Calculated properties

Crystal	System	Functional	Remark	Segregation energy at the most stable site, relative to a substitutional site in bulk Mo (negative = favorable segregation) [eV]
Zn at the Σ17 (530)[001] symmetric tilt boundary in bcc Mo	one segregated atom for every 0.87 nm² of boundary	DFT-PBEsol	the same calculation in r2SCAN missed its lab check	-0.43